Computed values

With DFT-r2SCAN, we obtain for Ag2InGaSe4(100) (space group I-4, tetragonal) (d_slab = 6.0 Å) a conduction band minimum below the vacuum level of 4.78 eV.
Calculations on ZrGe2SiO8(010) (space group Cmmm, orthorhombic) (d_slab = 9.6 Å) with DFT-r2SCAN yield a surface formation energy of 1.15 J/m^2.
With MACE-MPA-0 (machine-learned potential), we obtain for Na4PdPtAs4 (space group C2/m) a ΔEf of -0.44 eV per atom.
With PET-OMAD-S (machine-learned potential), we obtain for a neutral vacant W site (Va_W) (site 1 of 2) in WN (space group P6_3/mmc, hexagonal) (supercell of 32 atoms, under tungsten-rich conditions) a formation enthalpy of -1.07 eV.
With MACE-MPA-0 (machine-learned potential), we obtain for a neutral Sn vacancy (site 1 of 2) in Sn3GeO8 (space group Cmmm) (24-atom cell, from the pure elements) a formation enthalpy of 11.28 eV.
With MACE-MPA-0 (machine-learned potential), we obtain for the (100) surface of FeNi4 (space group C2/m) (3.6 Å film) a surface formation energy of 2.26 J/m^2.
With DFT-PBE, we obtain for GeSiCSn (space group P3m1, trigonal) a density of states N(E) averaged over approximately EF ± 0.2 eV of 0.064 states/eV per atom.
Calculations on SnSi3C4 (space group P-43m, cubic) with DFT-PBEsol yield a calculated widest gap in the density of states around EF of 1.682 eV and a calculated energy gap between occupied and unoccupied states of 1.682 eV.